rev-vdW-DF2 gives Al-terminated NiAl(100) with an adlayer of CH3CH(CH2)CH3 (cell cross-section 1.0 nm^2) (remark: not checked against measurements; a forced packing, past saturation) a mean formation energy per adsorbate (6.0 per nm², against CH4(g) and H2(g)) of 2.42 eV, a mean formation energy per adsorbate (7.0 per nm², against CH4(g) and H2(g)) of 3.08 eV and a mean formation energy per adsorbate (8.0 per nm², against CH4(g) and H2(g)) of 4.20 eV.
rev-vdW-DF2 predicts that an adlayer of acac on Ir(100) (1.86 nm² cell, acac: acetylacetonate) (remark: not checked against measurements) has a mean formation energy per adsorbate (4.3 per nm², against CH4(g), H2O(g) and H2(g)) of 4.76 eV.
rev-vdW-DF2 gives an adlayer of atomic I on Al-terminated D023-ZrAl3(110) (1.47 nm² cell) (remark: not checked against measurements) a mean formation energy per adsorbate (0.7 per nm², against I2(g)) of -1.99 eV, a mean formation energy per adsorbate (2.0 per nm², against I2(g)) of -1.99 eV, a mean formation energy per adsorbate (2.7 per nm², against I2(g)) of -1.90 eV, a mean formation energy per adsorbate (4.1 per nm², against I2(g)) of -1.81 eV, a mean formation energy per adsorbate (4.8 per nm², against I2(g)) of -1.75 eV and a mean formation energy per adsorbate (5.4 per nm², against I2(g)) of -1.68 eV.